substitutional Mo on the Ir site in amorphous Ir45Ta55, mean over sites
functional: RPBE on r2SCAN geometries
remark: the same calculation in r2SCAN missed its lab check; a learned potential made the glass; some hops end in hardly any well; only 2 sites gave a value; sites were chosen for an easy hop of the host's atom
activation energy of the vacancy hop relative to Ir's own (barrier difference less binding): -0.12 eV